Formula & Symmetry & System & Method & Result \\
\hline
Ti5Mg3 & Cmmm & - & PET-MAD-S 1.6 (machine-learned potential) & bulk modulus 77 GPa \\
AgTi4 & R-3m & cell parameters taken from AgAl4 & PBEsol & density of states within about 0.2 eV of the Fermi level 1.271 states/eV per atom \\
TaIr3O8 & R-3 & - & r²SCAN & lattice constant a 6.956 Å; lattice constant c 8.565 Å; density 12.29 g/cm³; mean distance to the nearest neighbour 2.009 Å \\
Ag5In2 & Cccm & - & r²SCAN+rVV10 & energy of formation -0.03 eV/atom \\